| compound | symmetry | system | method | remark | result | experiment |
|---|---|---|---|---|---|---|
| orthorhombic AuSbSn | Pbca | - | r²SCAN | - | energy of formation -0.12 eV per atom | - |
| tetragonal AsCu5Sn | P4/mmm | neutral V(Cu) (11-fold site), 28-atom supercell | r²SCAN | - | density of states within about 0.4 eV of the Fermi level 0.296 states/eV per atom | - |
| monoclinic CoNi2Si2Ti | P21/m | neutral Ti(Si) (7-fold site), 24-site supercell, all Δμ = 0 relative to the elemental phases | MACE-MPA-0 (machine-learned potential) | - | defect formation energy 1.28 eV | - |
| InSiCN | P3m1 | - | SCAN+rVV10 | - | volume 12.5 Å³ per atom | - |
| LuTlS2 | R-3m | In substituting for Tl, 1 in 7 | HSE06 | - | calculated widest gap near the Fermi level 1.683 eV; calculated gap between filled and empty levels 1.683 eV | - |
| triclinic Al11Co7Ge | P1 | pair arrangement: intermediate | PBEsol | - | density of states within about 0.4 eV of the Fermi level 0.535 states/eV per atom; interaction energy of the pair (negative for attraction) 0.213 eV | - |
| orthorhombic AuCu4La2Sn3 | C222 | Li(Cu) (site 1 of 3), substitution level 1/12 | r²SCAN | - | lattice constant a 6.332 Å; lattice constant b 6.377 Å; lattice constant c 10.42 Å; mean distance from the doped site to its 4 nearest neighbours 2.667 Å; change in volume per atom 0.567 % | - |
| trigonal Cd2Mg3S6Zn | P3m1 | Ga(Zn), substitution level 1/4 | r²SCAN+D4 | doubtful: the moment doesn't fit the electron count, so bands are partly filled on this k-mesh | net spin moment of the cell 0.762 μB; largest spin moment on one atom 0.181 μB | - |
| trigonal Ba3NbO9SrTa | P3m1 | - | r²SCAN | - | volume 15.6 Å³ per atom | - |
| Mo3NbS8 | - | two-dimensional crystal | PBEsol | - | work function 5.92 eV | - |
| orthorhombic CuRb2S4Ta(100) surface | Fddd | 6.9 Å thick | N12 | doubtful: it includes the strain energy of another functional's geometry | surface energy 0.94 J/m² | - |
| AsNbO4 | P-1 | sheet, 2 layers | HSE06+D3 | - | ionization potential 7.11 eV | - |
| La6Ge2Te3S | P-1 | neutral La interstitial, 36-atom cell, from the pure elements | SevenNet-l3i5 (machine-learned potential) | - | defect formation energy 2.84 eV | - |
| orthorhombic LaSnZr2 | Cmcm | - | PBEsol | - | density of states within about 0.2 eV of the Fermi level 1.211 states/eV per atom; shear modulus (Hill average) 22.67 GPa; Young's modulus (Hill average) 60.98 GPa; Poisson's ratio (Hill average) 0.345; longitudinal speed of sound in a polycrystal 3.736 km/s; transverse speed of sound in a polycrystal 1.818 km/s | - |
| Y3Fe2B2N3 | I4/mmm | neutral B vacancy, 50-atom cell | SCAN+rVV10 | - | density of states within about 0.4 eV of the Fermi level 0.238 states/eV per atom; spin polarisation near the Fermi level 2.05 %; net spin moment of the cell 17.14 μB; largest spin moment on one atom 2.212 μB | - |
| monoclinic Pt16Sn2W9 | C2/m | pair arrangement: intermediate | r²SCAN | - | density of states within about 0.4 eV of the Fermi level 0.598 states/eV per atom; interaction energy of the pair (negative for attraction) 0.079 eV | - |
| monoclinic Al6NiTi | C2 | - | PBEsol | - | density of states within about 0.4 eV of the Fermi level 0.416 states/eV per atom | - |
| tetragonal F6MnNaRb2(100) surface | I4/mmm | 11.7 Å thick | r²SCAN+rVV10 | - | net moment 0.40 μB per atom | - |
| trigonal F6LaNaSr | P3 | neutral H(i), 27-atom supercell | PBEsol+SOC | doubtful: differences from other cells or methods may come from unequal k-meshes, smearings or other settings | largest spin moment on one atom 0.368 μB | - |
| orthorhombic Cd2HgS3(100) surface | Cmc21 | 18.6 Å thick | PBEsol+D3 | - | electron affinity 4.68 eV | - |
| CdP2Sn chalcopyrite | - | Mo(Sn), substitution level 1/8 | HISS | - | calculated widest gap near the Fermi level 1.674 eV; calculated gap between filled and empty levels 1.674 eV; net spin moment of the cell 2 μB; largest spin moment on one atom 1.452 μB | undoped CdP2Sn (chalcopyrite, I-42d): band gap 1.15 eV |
| monoclinic Ga2InTe3 | C2/m | - | HSE06+D3 | - | calculated band gap 1.64 eV | - |
| triclinic AsGa4In3Sb6 | P1 | neutral V(Sb) (site 2 of 6), 28-site supercell, all Δμ = 0 relative to the elemental phases | PET-OMAD-S (machine-learned potential) | - | defect formation energy 2.02 eV | - |
| trigonal C2Hf2NTa(11-20) surface | P3m1 | 9.6 Å thick | optB88-vdW | - | density of states within about 0.2 eV of the Fermi level 0.351 states/eV per atom | - |